According to HSEsol, the (11-20) surface of In3Ga2PSb4 (R3m) (4.4 Å film) has a theoretical band gap E_g of 1.7 eV.
According to TASK, a monoclinic AuScBaSe₃(010) slab (P2₁/m) (thickness t = 4.1 Å) has a theoretical band gap E_g of 2.6 eV.
According to HSE06, a (100)-oriented slab of Ni₄Pt₂Co₃ (≈11-Å-thick layer, indices in the ordered crystal's lattice basis) has a theoretical band gap E_g of 0.0 eV.
According to HSE06, tetragonal MnAuCs₂Br₆ (I4/mmm) has a theoretical band gap E_g of 1.1 eV.
As measured, bulk Au0.5Pt0.5 (alloy) has a band gap of 0 eV (metallic, no gap). At the HSE12s level, a tetragonal AuPt(101) slab (P4/nmm) (thickness t = 10.6 Å) shows a theoretical band gap E_g of 0.0 eV.
At the r²SCAN level, a (010)-oriented slab of Ag₂Sr₂Ge (roughly 12 angstroms thick, using the ordered phase's crystallographic axes, outermost silver atoms replaced by cadmium) shows a theoretical band gap E_g of 0.0 eV.
At the rev-vdW-DF2 level, PbBi2Te2Se2 (P2/m) shows a theoretical band gap E_g of 0.3 eV.
At the LDA level, a tetragonal VTi(001) slab (P4/nmm) (thickness t = 12.9 Å) shows a theoretical band gap E_g of 0.0 eV.
At the LDA level, an orthorhombic AlCoTi(110) slab (Cmcm) (thickness t = 10.9 Å) shows a theoretical band gap E_g of 0.0 eV.
According to BEEF-vdW, Ta2Ru3Al (P4/mmm) has a theoretical band gap E_g of 0.0 eV.
At the HSE12 level, an orthorhombic Ni₂CoMo₃Si₃(100) slab (Imm2) (thickness t = 5.5 Å) shows a theoretical band gap E_g of 0.0 eV.
At the PBEsol level, the (110) surface of MoMn2Al (P4/mmm) (6.2 Å film) (remark: doubtful) shows a theoretical band gap E_g of 0.0 eV.
According to HSE06, orthorhombic NbMg₂Sb₃ (Cmcm) has a theoretical band gap E_g of 0.0 eV.
According to r2SCAN+rVV10, a trigonal Ni₃Sr₂(11-20) slab (P-3m1) (thickness t = 8.1 Å) has a theoretical band gap E_g of 0.0 eV.
At the r²SCAN level, the (110) surface of wurtzite-derived Mg2SbN3 (Cmc21) (5.1 Å film) shows a theoretical band gap E_g of 1.1 eV.
At the r²SCAN level, a sheet of FeWO4Cl (P4/nmm) (1 layer) (remark: not the ground state) shows a theoretical band gap E_g of 2.0 eV.